Ag2CdGeSe3Te (Cm) (+0.5% uniaxial strain along [100]) was studied in r2SCAN, where its energy relative to the unstrained structure equals 0.089 meV atom⁻¹ and its uniaxial stress σ (positive in tension) equals 0.225 GPa. scheelite-type VLuO₄ (I4₁/a, no. 88) (-2.4% biaxial strain parallel to (110)) was studied in PBEsol, where its energy relative to the unstrained structure equals 8.825 meV atom⁻¹ and its avg. in-plane stress (+ = tension) equals -4.825 GPa. SnSi7C2Ge6 (R3m) (-0.8% biaxial strain in the (0001) plane) was studied in r2SCAN, where its energy relative to the unstrained structure equals 1.819 meV atom⁻¹ and its avg. in-plane stress (+ = tension) equals -1.823 GPa. demicheleite-(Br) (BiSBr) (+2.4% biaxial strain parallel to (010)) was studied in PET-MAD-S 1.6+D3(BJ) (machine-learned potential), where its energy relative to the unstrained structure equals 3.753 meV atom⁻¹ and its avg. in-plane stress (+ = tension) equals 0.863 GPa. Within PET-MAD-S 1.6 (machine-learned potential), monoclinic In₆S₇ (indium sulfide) (P2₁/m, no. 11) (-0.8% uniaxial strain parallel to [010]) is found to have an energy relative to the unstrained structure of 0.342 meV atom⁻¹ and a uniaxial stress σ (positive in tension) of -0.600 GPa. trigonal ZnHg₃S₂Se₂ (P3m1, no. 156) (+1% uniaxial strain parallel to [1-100]) was studied in Stillinger-Weber (force field), where its energy relative to the unstrained structure equals 0.522 meV atom⁻¹ and its uniaxial stress σ (positive in tension) equals 0.683 GPa. Within PET-OMat-S+D3(BJ) (machine-learned potential), double perovskite RuLa₂LiO₆ (-2% uniaxial strain parallel to [100]) is found to have an energy relative to the unstrained structure of 1.912 meV atom⁻¹ and a uniaxial stress σ (positive in tension) of -2.451 GPa. Within PET-OMAD-S (machine-learned potential), orthorhombic intermetallic TiRuAl (Amm2, no. 38) (-3% uniaxial strain parallel to [001]) is found to have an energy relative to the unstrained structure of 8.924 meV atom⁻¹ and a uniaxial stress σ (positive in tension) of -6.432 GPa. Within PBEsol, MgZn2O3 (P-3m1) (+1.6% biaxial strain in the (0001) plane, other dimensions held) is found to have an energy relative to the unstrained structure of 5.949 meV atom⁻¹ and an avg. in-plane stress (+ = tension) of 6.289 GPa. K2NiF4-type Ca₂GeO₄ (-1.5% biaxial strain parallel to (001)) was studied in PET-OMat-S (machine-learned potential), where its energy relative to the unstrained structure equals 4.010 meV atom⁻¹ and its avg. in-plane stress (+ = tension) equals -3.637 GPa. tetragonal MgCu₂WN₄ (magnesium copper tungsten nitride) (I-42m, no. 121) (-3% uniaxial strain parallel to [100]) was studied in PET-MAD-S 1.6 (machine-learned potential), where its energy relative to the unstrained structure equals 2.793 meV atom⁻¹ and its uniaxial stress σ (positive in tension) equals -2.531 GPa. rhombohedral Ag₄CuCl₅ (silver copper chloride) (R3m, no. 160) ((0001)-plane biaxial strain: +2.4%, cell clamped out of plane) was studied in PET-MAD-S 1.6 (machine-learned potential), where its energy relative to the unstrained structure equals 5.120 meV atom⁻¹ and its avg. in-plane stress (+ = tension) equals 1.326 GPa.